1. 3C-SiC, La at the Si position (La_Si), charge-neutral, 1 unpaired spin: r2SCAN off-centre shift of lanthanum relative to the lattice site 0.19 Å
2. low-density non-crystalline InGaZnO4 (mass density 5.24 g/cm³), In atom (neighbours O at 2.13, 2.13, 2.14, 2.15, 2.34 and 2.35 Å; nearest metal Zn at 2.97 Å; 4.88 Å from the defect) at an O vacancy (charge +1; the missing O was bonded to 2 Ga and 1 Zn; nearest metals Ga at 1.8 Å, Zn at 2.1 Å, Ga at 2.5 Å, In at 3.4 Å and In at 3.7 Å): LAK on r²SCAN geometries (remark: not checked against measurements; a learned potential made the glass; the isotropic part lacks core polarization; this form is never the stable one in HSE06) A_iso(¹¹⁵In) 43.2 MHz, ¹¹⁵In hyperfine coupling tensor principal component (smallest in magnitude) 41.8 MHz, ¹¹⁵In hyperfine coupling tensor principal component (intermediate in magnitude) 41.9 MHz, largest-magnitude principal value of the ¹¹⁵In hyperfine tensor 45.9 MHz
3. wurtzite GaN with substitutional Zn on 12.5% of cations, charge-compensated by N vacancies on 4.17% of the N sublattice, fully relaxed Ga42Zn6N46 supercell, one special quasi-random structure: r²SCAN+rVV10 (remark: not checked against measurements) static dielectric constant in the c-plane, strain-clamped 9.75, static relative permittivity ε_r along c at constant strain 10.72
4. Ta2C in P-3m1, H bound to the Ta vacancy, nearest neighbors of H: 3 Ta: PBEsol on rescaled r²SCAN geometries (remark: not checked against measurements) binding energy E_b between the vacancy and the H interstitial (zero-point vibrations omitted, positive if binding is favourable) 0.71 eV, trapping energy of interstitial hydrogen at the vacancy (positive if trapping is favourable, including r2SCAN zero-point energy) 0.68 eV
5. reaction Ru(PhEt)(chd)(g) → Ru(s) + cyclo[C(CHCH2)CHCHCHCHCH](g) + C6H6(g) + 2 H2(g), PhEt: ethylbenzene, chd: 1,3-cyclohexadiene: ωB97M(2) with measured sublimation enthalpies (remark: the same calculation in ωB97M-V missed its lab check) ΔH_r at 298 K 0.93 eV
6. amorphous In-Ga-O with In:Ga = 2:1, O atom (bonded to 3 In at 2.10 to 2.12 Å), pristine, quenched model 1: LAK on r²SCAN geometries (remark: such values missed their lab check; a learned potential made the glass) C_Q(¹⁷O) 3.95 MHz
7. IrAl (CsCl prototype), Σ3 (111)[1-10] symmetric tilt grain boundary, W on Ir site, one impurity atom per 0.62 nm²: PBEsol (remark: not checked against measurements; the fracture surfaces are metastable) Rice-Wang strengthening energy per solute atom (positive = strengthening, negative = embrittling), solute in its most stable site on either fracture surface -1.19 eV
8. amorphous ZrO2, one H2 molecule: r²SCAN+rVV10 (remark: not checked against measurements; a learned potential made the glass; for the intact gas, which may also react with the glass) solution energy at the most stable site (relative to the free gas, negative if bound, median of 5 cells) 0.08 eV, energy of solution from the free gas into the most stable site, zero-point energy included (negative if bound, median of 5 simulation cells) 0.22 eV
9. Si(100)-(2×1):H with one H per dimer atom, reaction Si-H* + B2H6 → Si-B2H5* + H2, 1.18 nm² slab cell, gas phase at 10 Pa: transition-state theory on r²SCAN+rVV10 (remark: this method missed its lab check on sticking probabilities; a lower path may exist; other bonds change too) log10(r_net / s⁻¹) per site at 150 °C, competing reactions neglected -12.2, log10(r_net / s⁻¹) per site at 250 °C, competing reactions neglected -9.4, log10(r_net / s⁻¹) per site at 350 °C, competing reactions neglected -7.5, log10(r_net / s⁻¹) per site at 450 °C, competing reactions neglected -6.1
10. Al(iPr-amd)(CH3)2 adsorbed on Cu(111), iPr-amd: N,N'-diisopropylacetamidinate: rev-vdW-DF2 (remark: this method missed its lab check) adsorption energy, with more negative values meaning stronger binding -0.94 eV, ΔE_form (ref. Al(s), CH4(g), NH3(g), H2(g)) 5.74 eV
11. Au in Fm-3m, free-standing 1.33 nm diameter [110] nanowire, 23 atoms per repeat: PBEsol on rescaled r²SCAN geometries (remark: this method missed its lab check on elements' work functions) electron work function 5.21 eV
12. silanol-terminated SiO2 (α-cristobalite, (101) face) with 4.9 single ≡Si–OH sites per nm², C atom (in C2H7AlN; bonded to 2 H, C and Al) of the adsorbed product of the step O-AlEt2* + NH3 → O-AlEt(NH2)* + C2H6 (earlier: AlEt3 monomer binds at O-H and loses Et as C2H6), adsorbed at an areal density of 0.61/nm²: r²SCAN+rVV10 (remark: the product may have lower forms) C–H bond length 1.10 Å, d(C–C) 1.54 Å, C–Al bond length 1.95 Å, height above the topmost non-hydrogen atom of the adsorbate-free surface 2.2 Å
13. substitutional F at the O site in a-InGaZnO with In:Ga:Zn = 2:1:3, site: O, original neighbors: In 2.10 Å, In 2.10 Å, Zn 2.17 Å, In 2.26 Å: DD-PBE0 (remark: a learned potential made the glass; not checked against measurements; one site in one model) energy change on filling the oxygen vacancy from ½F2 (charge 0 before and +1 after, Fermi level at the conduction band edge, negative if favourable) -4.74 eV, energy change on filling the oxygen vacancy from ½F2 (charge +2 before and +1 after, Fermi level at the conduction band edge, negative if favourable) -4.53 eV
14. a-In–Ga–Zn–O with cation ratio In:Ga:Zn = 1:1:2, O atom (bonded to 3 In; to 4 In without the defect; 3.79 Å from the defect) at an O vacancy (charge +2; the missing O was bonded to 2 In and 2 Zn; nearest metals Zn at 2.0 Å, In at 2.4 Å, In at 2.4 Å, Zn at 3.0 Å and Ga at 3.4 Å): r2SCAN (remark: such values missed their lab check; a learned potential made the glass; includes a lasting rearrangement of the glass) C_Q(¹⁷O) 4.55 MHz, electric-field-gradient (EFG) asymmetry η 0.07
15. gas-phase HCOF fragmenting into HCO and atomic fluorine: r²SCAN-D4//ωB97X-D3(BJ) (remark: not checked against measurements) dissociation energy at 0 K 5.12 eV
16. cleavage of the Si–O bond in SiF3-OSi(CH3)3 (a model cluster for a silylated oxide or low-k dielectric) by aqueous OH⁻, 3 additional explicit water molecules, 1 M etchant, associative mechanism: ωB97M-V/SMD//B3LYP-D4 (remark: this method missed its lab check; the change with temperature is unreliable) effective activation Gibbs energy at 80 °C (maximum rise above the lowest preceding minimum, reactants included) 77.3 kJ mol⁻¹, decadic logarithm of the Eyring–Polanyi rate per bond in s⁻¹ at 80 °C with etchant at 1 mol dm⁻³ 1.4